## BaPbTi₂O₆ (P4/mmm), -2.25% biaxial strain in the (001) plane
DFT (LDA) results
volume: 11.7 Å³ per atom

## PtOTe (P3m1)
r²SCAN+rVV10 results
volume: 16.5 Å³ per atom